DFT results

At the RPBE//r2SCAN+rVV10 level, the removal of one surface atom as AsF3(g) on initially clean GaAs(110) after adsorption of 22.2 F atoms per nm² (1.35 nm² surface cell) (remark: not checked against measurements; a rebuilt layer, which a real surface needn't reach; an upper bound) shows a minimum removal energy over the sites sampled, any ligands coming from the surface of 0.38 eV.